HSE06 run on InGaZnO₄ in P2/m, oxygen–zinc divacancy (V_{O}–V_{Zn}), Ga and Zn ordered in rows, charge +1, spin 1/2, on the O site with 2 Ga and 2 Zn at a mean 1.99 Å, about C1 symmetry, nucleus: O with 3 In at 2.21 to 2.22 Å, with the most spin finished: ¹⁷O isotropic hyperfine coupling constant = -49.1 MHz, ¹⁷O anisotropic hfi parameter (A∥ − a)/2 = -121 MHz, ¹⁷O quadrupole coupling constant = -13.6 MHz, asymmetry parameter η = 0.02, Voronoi spin population of the atom = 0.824 electrons, net s-electron spin within the atom's projector augmented-wave sphere = 0.012 electrons
r2SCAN run on wurtzite AlN co-doped with Mg (33.3% of cation sites) and Ta (16.7% of cation sites), stress-free, one quasi-random Al24Mg16Ta8N48 cell (remark: the same calculation in r2SCAN+rVV10 missed its lab check; functionals disagree widely) finished: electromechanical coupling coefficient k_t² = 31.2 %
r2SCAN+rVV10 run on gadolinium- and scandium-doped Pca2_1 Hf₀.₅Zr₀.₅O₂ with the two dopants on 6.25% and 6.25% of the cation sites respectively and 3.12% of the O sites vacant for charge compensation, stress-free, one quasi-random Hf14Zr14Gd2Sc2O62 cell (remark: not checked against measurements; the polar phase is strongly distorted) finished: a = 5.216 Å, b-axis length = 5.075 Å, c = 5.110 Å
HSE06 on r2SCAN+rVV10 geometries run on rutile TiO2 with 2 La for Ti and 1 O vacancy in 16 formula units, lowest arrangement found, stress-free, space group P1 (remark: not checked against measurements; the rutile cell is partly reconstructed; the rutile cell can't hold a distortion that may lower it) finished: theoretical energy band gap = 3.76 eV